| formula | symmetry | system | functional | remark | result |
|---|---|---|---|---|---|
| ordered Sn0.25Ge0.75 | P-4m2 | +2% biaxial strain in the (110) plane, other dimensions held | DFT-PBE | - | calculated band-gap energy 0.0 eV |
| ordered In0.5Al0.5Sb | I-42d | +1% biaxial strain in the (001) plane | DFT-PBEsol | - | mean atomic volume 32 Å3/atom |
| Ga5In5La2Ni | I-4m2 | - | DFT-r2SCAN | doubtful: it includes the strain energy of another functional's geometry | heat of formation -0.4 eV atom⁻¹ |
| Ag3AsSe3 | R3c | +1.5% biaxial strain in the (0001) plane | DFT-PBEsol | - | harmonic mean of the directional hole effective masses 0.338 m_e; ΔE vs. the undeformed cell 1.583 meV atom⁻¹; average in-plane stress (tensile positive) 0.908 GPa |